Calculated properties

| formula | space group | theory | result |
|---|---|---|---|
| PdAuZn2 | #51 | DFT-r2SCAN | enthalpy of formation -0.40 eV atom⁻¹ |
| Sr2PtSbO6 | #12 | DFT-r2SCAN | unsigned quadrupole coupling constant (QCC) of Sb 252 MHz; highest ν_NQR(Sb) 75.7 MHz |
| Ti3ZnC2 | #194 | DFT-r2SCAN | shortest Ti–C distance 2.07 angstrom; shortest Ti–Zn distance 2.87 angstrom |
| CaYAlO4 (CALYO) | #107 | DFT-r2SCAN | electron DOS mass m_de 0.60 m0; effective DOS N_c (T = 300 K) 1.2e+19 cm^-3; splitting between the lowest and second-lowest conduction bands 1.47 eV; m_h* 1.2 m0; hole DOS mass m_dh 3.2 m0; valence band effective density of states N_v at 300 K 1.4e+20 cm^-3 |
| Ba8Zr3Sb4O24 | #139 | DFT-r2SCAN | ⟨q_Bader⟩(Ba) 1.59 e; ⟨q_Bader⟩(Zr) 2.65 e; ⟨q_Bader⟩(Sb) 3.01 e; ⟨q_Bader⟩(O) -1.36 e |
| Rb9O2 | #11 | r²SCAN+rVV10 | oxygen 2p density of states at the Fermi energy per eV per oxygen atom 0.071 |
| GdCrI6 | #5 | r²SCAN+U+rVV10 | Curie transition temperature 11 K; mean-field ordering temperature 17 K; Weiss temperature θ_W 7.7 K; spin wave (SW) bandwidth W_SW 5.7 meV; spin-wave stiffness 4.2 meV Å²; exchange stiffness constant A_ex 0.05 pJ/m |
| AgAuSnSe4 | Imma | r²SCAN+rVV10 | real part of the relative permittivity at 633 nm 4.1; imaginary relative permittivity (2nk) at 633 nm 7.4 |
| Tl3PuBr8 | #21 | r²SCAN+rVV10 | volume per atom 36.4 Å³ per atom |
| C15H13ClN2OS | P-1 | r²SCAN+rVV10 | occupation n_2p per N atom 3.7; occupied N 2p band center relative to the valence band maximum -5.09 eV; occupation n_3p per S atom 4.4; occupied S 3p band center relative to the valence band maximum -1.12 eV; occupation n_3p per Cl atom 5.1; occupied Cl 3p band center relative to the valence band maximum -3.34 eV |
| Y4GeCBi | #63 | DFT-r2SCAN | plasma frequency 2.39 eV; v_F,rms 3.16 ×10⁵ m/s; ρλ 29.6 ×10⁻¹⁶ Ω m²; ω_p,min 2.29 eV; maximum Drude plasma frequency 2.48 eV; ρλ product along the best axis 28.4 ×10⁻¹⁶ Ω m² |
| TbCo3Ga2 | #191 | DFT-r2SCAN | occupation n_4p per Ga atom 2.5; mean energy of the filled gallium 4p states measured from the Fermi level -3.65 eV |